{"formula": "PbAl(OH)2F3", "sg": "P-1, triclinic", "case": "temperature: 300 K", "xc": "r2SCAN+rVV10", "frequency ω at which the normalized cumulative κL reaches 50% [cm⁻¹]": 35, "frequency ω at which the normalized cumulative κL reaches 90% [cm⁻¹]": 190}